{"compound": "Pd4Se", "space_group": "P-421c", "method": "PET-OMAD-S (machine-learned potential)", "lowest zone-center optical phonon frequency (negative if imaginary) [cm^-1]": 59.29}
{"compound": "monoclinic CsLi₂Cl₂I", "space_group": "P2₁/m, #11", "method": "HSE06", "average electron effective mass [m_e]": 0.41}
{"compound": "rhombohedral CoFe", "space_group": "R3̄m, #166", "method": "LDA", "net magnetization [μ_B/atom]": 2.1, "measured": "CoFe (ordered CsCl type, Pm-3m): saturation moment per atom 2.5 μB (298 K, atomically ordered, approximate value)"}
{"compound": "monoclinic Rb₂AcYS₄", "space_group": "P2/m, #10", "method": "PBEsol", "average volume per atom [Å^3/atom]": 29}